- Y8Cu7MgO20 (P1, no. 1): r²SCAN+U nearest-neighbour Cu–O distance 1.92 Å, nearest-neighbour Mg–O distance 1.98 Å, nearest-neighbour Y–O distance 2.20 Å
- SrPu4O12 (C2/m, no. 12): r²SCAN+U nearest-neighbour Pu–O distance 1.83 Å, nearest-neighbour Sr–O distance 2.56 Å
- Sr2OsN4 (P21/m): r2SCAN nearest-neighbour Os–N distance 1.78 Å, nearest-neighbour Sr–N distance 2.55 Å
- C14H14CdN2O5S2 (C2/c, no. 15): r²SCAN+rVV10 nearest-neighbour H–O distance 0.98 Å, nearest-neighbour H–C distance 1.08 Å, nearest-neighbour C–O distance 1.26 Å, nearest-neighbour N–C distance 1.34 Å, first-neighbor distance r(C–C) 1.38 Å, nearest-neighbour C–S distance 1.74 Å
- Ti5Al2Sn (I4/mcm): r2SCAN nearest-neighbour Ti–Al distance 2.70 Å, nearest-neighbour Ti–Sn distance 2.85 Å
- Y3SnSe6 (Cmc21, no. 36): r²SCAN+rVV10 nearest-neighbour Sn–Se distance 2.65 Å, nearest-neighbour Y–Se distance 2.83 Å
- Ag3Al4 (R-3m, no. 166): r2SCAN nearest-neighbour Ag–Al distance 2.73 Å
- YCrWO6 (P-31c, no. 163): r²SCAN+U nearest-neighbour W–O distance 1.92 Å, nearest-neighbour Cr–O distance 1.98 Å, nearest-neighbour Y–O distance 2.29 Å
- SrYAu2Ga4 (Amm2, no. 38): r2SCAN first-neighbor distance r(Ga–Ga) 2.57 Å, nearest-neighbour Au–Ga distance 2.74 Å, nearest-neighbour Sr–Au distance 3.06 Å, nearest-neighbour Y–Ga distance 3.06 Å
- CaPd(CO3)2 (R-3, no. 148): r2SCAN nearest-neighbour C–O distance 1.29 Å, nearest-neighbour Pd–O distance 2.24 Å, nearest-neighbour Ca–O distance 2.35 Å
- Ba2GaGeAs (P21/m, no. 11): r²SCAN+rVV10 nearest-neighbour Ga–As distance 2.38 Å, nearest-neighbour Ga–Ge distance 2.55 Å, nearest-neighbour Ba–As distance 3.12 Å
- Ba2InZrS5 (Cmc21, no. 36): r²SCAN+rVV10 nearest-neighbour In–S distance 2.40 Å, nearest-neighbour Zr–S distance 2.47 Å, nearest-neighbour Ba–S distance 3.10 Å
- La5Bi4S (Immm, no. 71): r²SCAN+rVV10 nearest-neighbour La–S distance 3.09 Å, nearest-neighbour La–Bi distance 3.23 Å
- C34H28O16 (P-1, no. 2): r²SCAN+rVV10 nearest-neighbour C–H distance 1.08 Å, nearest-neighbour C–O distance 1.21 Å, first-neighbor distance r(C–C) 1.37 Å
- C16H9CrMnO7 (P-1): r²SCAN+rVV10 nearest-neighbour H–C distance 1.08 Å, nearest-neighbour C–O distance 1.14 Å, first-neighbor distance r(C–C) 1.40 Å, nearest-neighbour Mn–C distance 1.78 Å, nearest-neighbour Cr–C distance 1.81 Å
- Li2SeO3 (P-1, no. 2): r²SCAN+rVV10 nearest-neighbour Se–O distance 1.69 Å, nearest-neighbour Li–O distance 1.89 Å
- Pr3BiO6 (R-3): r2SCAN nearest-neighbour Bi–O distance 2.36 Å, nearest-neighbour Pr–O distance 2.36 Å
- CsAgB2Br8 (P-3, no. 147): r²SCAN+rVV10 nearest-neighbour B–Br distance 2.02 Å, nearest-neighbour Ag–Br distance 2.88 Å, nearest-neighbour Cs–Br distance 3.72 Å
- CaTi2N3 (Immm, no. 71): r2SCAN nearest-neighbour Ti–N distance 1.93 Å, nearest-neighbour Ca–N distance 2.66 Å
- Nb14MoAl (P4/mmm, no. 123): r2SCAN nearest-neighbour Nb–Mo distance 2.81 Å, first-neighbor distance r(Nb–Nb) 2.82 Å, nearest-neighbour Nb–Al distance 2.87 Å
- ZrTi3Cu2 (P4mm): r2SCAN nearest-neighbour Ti–Cu distance 2.63 Å, nearest-neighbour Zr–Cu distance 2.92 Å
- C3H3Br2Cu2N3 (P63mc, no. 186): r²SCAN+rVV10 nearest-neighbour C–H distance 1.08 Å, nearest-neighbour C–N distance 1.33 Å, nearest-neighbour Cu–N distance 1.96 Å, nearest-neighbour Cu–Br distance 2.39 Å
- LiLa4Mn3O12 (P-1, no. 2): r²SCAN+U nearest-neighbour Mn–O distance 1.86 Å, nearest-neighbour Li–O distance 2.02 Å, nearest-neighbour La–O distance 2.41 Å
- trinickel bis(orthophosphate) (Ni3(PO4)2) (P-1, no. 2): r²SCAN+U nearest-neighbour P–O distance 1.52 Å, nearest-neighbour Ni–O distance 1.98 Å